{"compound": "cubic NbKO3", "system": "at 16 GPa", "experiment": "NbKO3 (perovskite, Amm2) at ambient pressure: bulk modulus 138 GPa", "method": "AFQMC", "K_0 [GPa]": 264}
{"compound": "MgSnH6", "space_group": "P312", "method": "PBEsol", "K_0 [GPa]": 32}
{"compound": "FeCdRbCsH6", "space_group": "No. 156", "method": "PET-OMat-S (machine-learned potential)", "K_0 [GPa]": 21}
{"compound": "CuCr3", "space_group": "No. 65", "method": "SevenNet-0 (machine-learned potential)", "K_0 [GPa]": 182}
{"compound": "C5H3Cl2HgI2P", "space_group": "No. 15", "method": "MACE-MPA-0+D3(BJ) (machine-learned potential)", "K_0 [GPa]": 9}
{"compound": "InGaB2N4", "space_group": "P3m1", "method": "MACE-MPA-0 (machine-learned potential)", "K_0 [GPa]": 218}
{"compound": "Zn2Ag4SiGeSe4Te4", "space_group": "No. 5", "method": "MACE-MPA-0 (machine-learned potential)", "K_0 [GPa]": 40}
{"compound": "Ca2PbBr6", "space_group": "P-31m", "method": "rev-vdW-DF2", "K_0 [GPa]": 15}
{"compound": "Cr5Te6Se2", "space_group": "No. 12", "method": "MACE-MPA-0 (machine-learned potential)", "K_0 [GPa]": 38}
{"compound": "Al5NiCoTa", "space_group": "No. 25", "system": "on the lattice of TaNbNiAl5", "method": "MACE-MPA-0 (machine-learned potential)", "K_0 [GPa]": 92}
{"compound": "ScCsS2", "space_group": "No. 194", "system": "on the lattice of CsTmS2", "method": "r2SCAN", "K_0 [GPa]": 33}
{"compound": "ZnZrMg", "space_group": "No. 129", "method": "PBEsol", "K_0 [GPa]": 70}
{"compound": "Mn4GeTe5", "space_group": "No. 166", "method": "r2SCAN", "remark": "not the ground state", "K_0 [GPa]": 55}
{"compound": "NiTaMo4", "space_group": "Cmmm", "method": "PET-OMat-S (machine-learned potential)", "K_0 [GPa]": 212}
{"compound": "AlGa2As2P", "space_group": "No. 156", "method": "PBEsol", "K_0 [GPa]": 75}
{"compound": "NiPtIr2", "space_group": "No. 123", "method": "MACE-MPA-0 (machine-learned potential)", "K_0 [GPa]": 314}